Computed values

Within PBE+SOC, trigonal Sn3SiGe5C9 (space group P31m, #157) (remark: doubtful: it includes the strain energy of another functional's geometry) is found to have a ΔH_mix relative to SnSi2C3 (P3m1) and SnGe2C3 (P3m1) of -0.631 meV atom⁻¹.